monoclinic hafnium(IV) oxide, Se(O) defect, charge +1, spin 1/2, on the O site with 3 Hf at a mean 2.08 Å, about C1 symmetry, nucleus: Se with 2 O at 2.44 to 2.55 Å and 4 Hf at 2.49 to 2.91 Å, part of the defect and with the most spin; r2SCAN on HSE06 geometries (remark: this charge is never the stable one); net spin on the atom (in its Voronoi cell) 0.515 electrons
3C-carborundum, Rh(Si) defect, 3C polytype, charge -1, spin 1, about Cs symmetry, nucleus: Si with 4 C at 1.87 to 1.90 Å, 3.08 Å from the atom with the most spin, mean of 2 alike; PBEsol on HSE06 geometries (remark: the ground state is unsure); net spin on the atom (in its Voronoi cell) 0.018 electrons
diamond cubic elemental silicon [Fd3̄m], nearest-neighbor B(Si)–Niᵢ pair, charge 0, spin 1/2, about Cs symmetry, nucleus: Si with 4 Si at 2.36 to 2.38 Å, 2.93 Å from the atom with the most spin, mean of 2 alike; HSE06 hybrid DFT; net spin on the atom (in its Voronoi cell) 0.002 electrons; net s spin on the atom (in its PAW sphere) 0.001 electrons; net p spin on the atom (in its PAW sphere) 0.001 electrons
A-type lanthanum sesquioxide, nearest-neighbor Si(La)–V(O) pair, charge 0, spin 1/2, on the O site with 4 La at a mean 2.39 Å, about Cs symmetry, nucleus: La with 7 O at 2.33 to 2.77 Å, 3.85 Å from the atom with the most spin, mean of 2 alike; PBEsol on HSE06 geometries (remark: this charge is never the stable one); net spin on the atom (in its Voronoi cell) 0.008 electrons